{"formula": "Y5Ir3 (0001) surface", "sg": "#193", "case": "terminated by half a plane of Y over Y3Ir3", "xc": "r²SCAN", "surface energy [J/m²]": 1.01}